Calculated properties

La5Si3/Si (111) Schottky contact by r²SCAN with HSE06 band edges (remark: this method failed its lab check) -> electron barrier 0.41 eV, hole barrier 0.71 eV
crystalline Nb3Ru on a HfO2 substrate by r²SCAN with HSE06 band edges (remark: a learned potential made the glass; doubtful) -> hole barrier 3.888 eV
CuPd (110)/ThO2 (110) (fluorite type) interface by r²SCAN+rVV10 with HSE06 band edges -> electron barrier 3.48 eV
TiPt3/Ge (100) Schottky contact by r²SCAN with HSE06 band edges (remark: this method failed its lab check) -> electron barrier 0.43 eV, hole barrier 0.22 eV